KSeO4 (P-1); vdW-DF2; average electron effective mass: 1.15 m_0
LaCuSb₂O₇Cl (P4/mmm), at a pressure of 3 GPa; HSE06 hybrid DFT; calculated band-gap energy: 0.00 eV
chalcopyrite CuGaS₂, -0.75% [100] uniaxial strain; DFT-LDA; average electron effective mass: 0.15 m_0; vs measured: unstrained CuGaS2 (I-42d): electron mass 0.13 m_e (phase-shift-difference)
Si₁₃C (Imm2); GAM; ΔE_f: 0.13 eV per atom